At the DFT (PBE) level, a neutral F interstitial (F_i) in ordered Sn0.25Ge0.75 in P6_3mc, No. 186 (Ge-rich environment, 32 atoms per supercell) shows a formation energy E_f of -2.39 eV. According to PET-OMAD-S (machine-learned potential), a neutral Ti-on-Al antisite (next to 8 Al and 4 Ti) in Ti4Nb3Al9 in P4/mmm (32-atom cell, from the pure elements) has a formation energy E_f of -0.64 eV. According to DFT-LDA, a neutral Ge interstitial in Sc2Ge2Te5 in P-3m1 (36-atom cell, from the pure elements) (remark: doubtful: it includes the strain energy of another functional's geometry) has a formation energy E_f of 0.78 eV. According to DFT (PBE), a neutral O interstitial (O_i) in Ti4C3N in Pm-3m, No. 221 (32-atom simulation cell, with respect to the elemental phases) (remark: doubtful: it includes the strain energy of another functional's geometry) has a formation energy E_f of 2.69 eV. According to DFT (PBE), a neutral vacancy on the O sublattice (VO) (site 5 of 5) in SiO2 in C2, No. 5 (O-rich environment, 36 atoms per supercell) (remark: doubtful: it includes the strain energy of another functional's geometry) has a formation energy E_f of 5.19 eV. At the PET-OMat-S (machine-learned potential) level, a neutral vacancy on the Zr sublattice (VZr) (site 1 of 2) in ordered Zr1.5Ti0.5N in Amm2, No. 38 (24-atom simulation cell, with respect to the elemental phases) shows a formation energy E_f of 3.28 eV. According to DFT (PBEsol), a neutral vacancy on the Sb sublattice (VSb) in K2SbNbO6 in Pmm2, No. 25 (40-atom simulation cell, with respect to the elemental phases) has a formation energy E_f of 11.78 eV. According to r2SCAN meta-GGA, a neutral vacancy on the O sublattice (VO) (next to 1 Al and 3 Ga) in GaAlO3 in Cm, No. 8 (30-atom simulation cell, with respect to the elemental phases) has a formation energy E_f of 5.37 eV. According to MACE-MPA-0 (machine-learned potential), a neutral vacancy on the Ba sublattice (VBa) in Ba2TiNbO6 in P4/mmm, No. 123 (30-atom simulation cell, with respect to the elemental phases) has a formation energy E_f of 2.88 eV. At the PBE+D3 level, a neutral vacancy on the Ge sublattice (VGe) (next to 1 C) in Ge3C in P6_3mc, No. 186 (Ge-rich environment, 32 atoms per supercell) (remark: doubtful: it includes the strain energy of another functional's geometry) shows a formation energy E_f of -0.41 eV. At the PET-OMat-S (machine-learned potential) level, a neutral vacancy on the N sublattice (VN) (next to 3 Al and 3 Sc) in ordered Sc0.4In0.2Al0.4N in R-3m, No. 166 (40-atom simulation cell, with respect to the elemental phases) shows a formation energy E_f of 3.57 eV. According to RPBE+D3, a neutral vacancy on the Sb sublattice (VSb) in ordered GaSb0.25As0.75 in P3m1, No. 156 (32-atom simulation cell, with respect to the elemental phases) (remark: doubtful: it includes the strain energy of another functional's geometry) has a formation energy E_f of 1.97 eV. According to rev-vdW-DF2, a neutral vacancy on the As sublattice (VAs) in Ge2As2Te5 in P-3m1, No. 164 (36-atom simulation cell, with respect to the elemental phases) (remark: doubtful) has a formation energy E_f of 0.51 eV. At the DFT (PBE) level, a neutral vacancy on the Se sublattice (VSe) in ordered PbSe0.25S0.75 in Pm-3m, No. 221 (32-atom simulation cell, with respect to the elemental phases) (remark: doubtful) shows a formation energy E_f of 2.15 eV. According to DFT (PBEsol), a neutral Mo vacancy in a sheet of WMoSe4 (36-atom cell, from the pure elements) has a formation energy E_f of 6.09 eV. At the PBE+D3(BJ) level, a neutral vacancy on the S sublattice (VS) in GeS2 in I-42d, No. 122 (Ge-rich environment, 24 atoms per supercell) (remark: doubtful: it relaxed to a cell whose proportions differ from the given one's by over 8%) shows a formation energy E_f of 0.98 eV.